Calculated properties

* La2Rh3PtIn2 (P3m1): DFT (r2SCAN) color coordinate L* 79, a* value -3, CIELAB yellow-blue coordinate b* 2, C*ab 4
* SrPtSn3 (I4mm): DFT (r2SCAN) color coordinate L* 79, a* value 0.00, CIELAB yellow-blue coordinate b* -1, C*ab 1
* Sr3Zn2Bi4 (C2/m): r²SCAN+rVV10 color coordinate L* 73, a* value -1, CIELAB yellow-blue coordinate b* -1, C*ab 2
* La2PdAg2 (Amm2): DFT (r2SCAN) color coordinate L* 74, a* value 5, CIELAB yellow-blue coordinate b* 7, C*ab 9
* HgInCl (I4/mmm): r²SCAN+rVV10 color coordinate L* 71, a* value -2, CIELAB yellow-blue coordinate b* -9, C*ab 9
* BaRh3Si2 (P6/mmm): DFT (r2SCAN) color coordinate L* 80, a* value -4, CIELAB yellow-blue coordinate b* 9, C*ab 10
* ScNiGe3 (Cmmm): DFT (r2SCAN) color coordinate L* 80, a* value 0.00, CIELAB yellow-blue coordinate b* 4, C*ab 4
* BaRh5Si3 (Cmcm): DFT (r2SCAN) color coordinate L* 78, a* value 1, CIELAB yellow-blue coordinate b* 1, C*ab 1
* La3Rh4Si4 (Immm): DFT (r2SCAN) color coordinate L* 71, a* value 6, CIELAB yellow-blue coordinate b* -3, C*ab 7
* Hf6TiIn (P4/mmm): DFT (r2SCAN) color coordinate L* 81, a* value -2, CIELAB yellow-blue coordinate b* 5, C*ab 6
* AuIn2Ga2 (P4/mbm): DFT (r2SCAN) color coordinate L* 93, a* value 0.00, CIELAB yellow-blue coordinate b* 0.00, C*ab 0.00
* Sr2RhAu (P21/m): DFT (r2SCAN) color coordinate L* 75, a* value 0.00, CIELAB yellow-blue coordinate b* 0.00, C*ab 1
* Sc2Au2Sn (P4/mbm): DFT (r2SCAN) color coordinate L* 81, a* value 0.00, CIELAB yellow-blue coordinate b* 1, C*ab 1
* Nb3Mo3Al2 (R32): DFT (r2SCAN) color coordinate L* 79, a* value 2, CIELAB yellow-blue coordinate b* -1, C*ab 2
* Hf2PtN (Cmcm): DFT (r2SCAN) color coordinate L* 75, a* value 2, CIELAB yellow-blue coordinate b* -1, C*ab 2
* CrFeIr2 (P4/mmm): DFT (r2SCAN) color coordinate L* 85, a* value 0.00, CIELAB yellow-blue coordinate b* 2, C*ab 2